Calculated properties

- InGaZnO₄ in the amorphous phase, H atom (neighbours Ga at 1.73 Å (which has 4 O), In at 2.05 Å (4 O); nearest O at 2.45 and 2.50 Å) at an O vacancy holding one H (charge 0; as H on metal; the missing O was bonded to 1 In, 1 Ga and 1 Zn; nearest metals Ga at 1.9 Å, Zn at 1.9 Å, In at 2.5 Å, Ga at 2.6 Å and In at 2.9 Å): HSE06 on r²SCAN geometries (remark: a learned potential made the glass; it may ionize in a larger cell; this form is never the stable one in HSE06) atomic s spin population ρs in the PAW sphere 0.010 electrons